Calculated properties

TiSe2, nanosheet; HSEsol (remark: doubtful: this k-mesh is coarse for a metal); work function φ 5.29 eV
MoReS4, sheet, -0.5% uniaxial strain in its plane, at right angles to a shortest lattice vector; DFT-PBE; work function φ 4.44 eV
FeTaSe4, nanosheet, uniaxially strained by +1.2% along a shortest lattice vector; DFT-PBEsol; work function φ 4.83 eV
TaS2, nanosheet, in-plane ε_xx = ε_yy = -1%; MS2; work function φ 6.03 eV